First-principles data

| Formula | Theory | Remark | Result |
|---|---|---|---|
| Sr-terminated SrHfO$_{3}$(010) (orthorhombic perovskite structure)/Ta(110) interface | r2SCAN+rVV10 with HSE06 band edges | - | electron barrier 1.23 eV |
| LaScO$_{3}$(001) (orthorhombic perovskite structure)/AgMg(110) interface | r2SCAN+rVV10 with HSE06 band edges | - | electron barrier 1.82 eV |
| film of CrPd on a-ZrO$_{2}$ | r²SCAN | a learned potential made the glass; this method failed a lab check: effective work function on HfO₂ | effective work function 4.308 eV |
| interface between FeAs and Ga$_{2}$AsSb(001) | r2SCAN with HSE06 band edges | this method failed its lab check | electron barrier 0.28 eV; hole barrier 0.13 eV |
| film of Ta$_{2}$O$_{5}$(110) [C2/c] on Ba$_{4}$Sb$_{2}$O(001) [I4/mmm] | r2SCAN+rVV10 | - | work of separation 1.23 J/m²; shortest distance across 2.54 Å; interface dipole -0.08 eV |
| a-La$_{0.7}$Nb$_{0.3}$O$_{1.8}$ gate dielectric on GaN | dielectric-dependent PBE0 | a learned potential made the glass | calculated insulator gap 5.379 eV |
| film of ZrSi$_{2}$(010) [Cmcm] on WC(10$\bar{1}$0) [P$\bar{6}$m2] | r2SCAN+rVV10 | - | work of separation 3.95 J/m²; shortest distance across 2.18 Å; contact potential -2.11 eV |
| film of Au(100) [Fm$\bar{3}$m] on YNiBi(100) [F$\bar{4}$3m] | r2SCAN+rVV10 | - | shortest distance across 2.55 Å; interface dipole 1.55 eV |
| monolayer MoS2 on NiSi2(111) | r2SCAN+rVV10 with HSE06 band edges | this method failed a lab check: a barrier's change between two contacts, against spectra | electron barrier 0.531 eV; hole barrier 1.547 eV |
| film of V$_{3}$Sn(111) [Pm$\bar{3}$n] on Fe$_{3}$Al$_{2}$Si$_{3}$(001) [P$\bar{1}$] | r2SCAN+rVV10 | - | shortest distance across 2.07 Å; interface dipole -0.49 eV |
| a-Sc$_{0.9}$Sr$_{0.1}$O$_{1.45}$ gate dielectric on 4H-SiC | r2SCAN with hybrid band edges | a learned potential made the glass | hole barrier 2.194 eV |
| film of Cu$_{3}$Al(001) [Pmmn] on Ca$_{3}$BN$_{3}$(110) [P4/mmm] | r2SCAN+rVV10 | this method failed a lab check: work of separation | work of separation 1.52 J/m² |
| P-1 HfZrO4(110) [baddeleyite (110)] on P-1 Mg2V2O7(001) | r2SCAN+rVV10 with HSE06 band edges | - | valence offset (film less substrate) 1.38 eV; conduction offset (film less substrate) 2.53 eV |
| SrHf$_{0.5}$Sn$_{0.5}$O$_{3}$/LaLuO$_{3}$ interface on a (001) LaLuO$_{3}$ substrate | a dielectric-dependent hybrid + SOC | this method failed a lab check: barrier for electrons | electron barrier from the first layer into the second 1.153 eV |
| film of YPd$_{3}$(110) [Pm$\bar{3}$m] on InGaP$_{2}$(100) [P$\bar{4}$m2] [zincblende (110)] | r2SCAN+rVV10 with HSE06 band edges | this method failed a lab check: a barrier's change between two metals on one substrate | electron barrier 1.14 eV; hole barrier 0.64 eV |
| P4/nmm CaHBr(001) on Pnma GeS(001) | r2SCAN+rVV10 with HSE06 band edges | - | valence offset (film less substrate) -2.31 eV; conduction offset (film less substrate) 1.15 eV |
| Pm-3m NbIr3(100) on I41/amd TiO2(112) | r2SCAN+rVV10 with HSE06 band edges | this method failed a lab check: a barrier's change between two metals on one substrate | electron barrier 0.82 eV; hole barrier 2.77 eV |
| film of YCu$_{5}$(10$\bar{1}$0) [P6/mmm] on SrNb$_{6}$O$_{16}$(010) [Amm2] | r2SCAN+rVV10 | this method failed a lab check: work of separation | work of separation 2.79 J/m² |
| AgScO$_{2}$(01$\bar{1}$2) [R$\bar{3}$m]/BaSnO$_{3}$(100) [Pm$\bar{3}$m] heterointerface | r2SCAN+rVV10 with HSE06 band edges | - | valence offset (film less substrate) 1.10 eV; conduction offset (film less substrate) 2.04 eV |
| film of Nb$_{5}$Se$_{4}$(110) [I4/m] on MoS$_{2}$(0001) [R3m] | r2SCAN+rVV10 | - | shortest distance across 2.95 Å; interface dipole -0.87 eV |
| interface between NbRh$_{3}$ and AlN(000$\bar{1}$) | r²SCAN | - | interface energy 2.26 J/m² |
| Mo$_{2}$C(101) (ζ-Fe2N structure)/Zn(0001) interface | r2SCAN+rVV10 | - | spacing 1.65 Å |
| interface between ScB$_{2}$ and GaAs(001) | r2SCAN with HSE06 band edges | this method failed its lab check | electron barrier 0.37 eV; hole barrier 0.86 eV |
| β-AlIn$_{0.25}$Ga$_{0.75}$O$_{3}$/β-Al$_{1.25}$Ga$_{0.75}$O$_{3}$ interface on a (010) β-Ga$_{2}$O$_{3}$ substrate | a dielectric-dependent hybrid + SOC | this method failed a lab check: barrier for holes | hole barrier from the first layer into the second -0.021 eV |